Within RPBE//r2SCAN+rVV10, the reaction Al* + NH3(g) → Al(NH3)* at a top Al atom (originally bonded to 5 F) on glassy AlF3 (surface area of 1.39 nm² per cell) (remark: not checked against measurements; a state may be metastable; one site of one small amorphous model) is found to have a ΔE of ligand uptake of -1.06 eV.